{"compound": "Fe3Ni", "space_group": "Immm", "method": "PBEsol", "first-shell Fe bond distance (max.) [Å]": 2.884}
{"compound": "mercury monoxide (HgO)", "space_group": "P3221", "system": "+1.5% biaxial strain in the (10-10) plane, other dimensions held", "method": "rev-vdW-DF2", "remark": "doubtful", "hole effective mass (harmonic mean over directions) [m₀]": 1.767}
{"compound": "C4H7BrClNS2", "space_group": "Cc", "method": "PET-MAD-S 1.6 (machine-learned potential)", "remark": "without LO-TO splitting", "ω_max(Γ) [cm-1]": 3138}
{"compound": "BaNiO2", "space_group": "Cmcm", "system": "+0.8% biaxial strain in the (100) plane", "method": "r2SCAN", "strain energy [meV/atom]": 0.938, "mean biaxial stress (tension positive) [GPa]": 1.498}
{"compound": "CoCr8", "space_group": "I4/mmm", "system": "+4.5% biaxial strain in the (001) plane", "method": "r2SCAN", "remark": "doubtful", "net magnetization [μ_B/atom]": 0.39}
{"compound": "C7H4F2Se", "space_group": "P21/m", "system": "at 0.5 GPa", "method": "rVV10", "lowest zone-centre optic mode frequency (negative when imaginary) [cm-1]": 23.32}
{"compound": "ZnCdMg2Te4", "space_group": "I-42m", "system": "+1% biaxial strain in the (001) plane", "method": "r2SCAN", "electron effective mass [m₀]": 0.16}
{"compound": "CaBaN4", "space_group": "C2", "method": "r2SCAN", "V/N [Å³ per atom]": 15.5}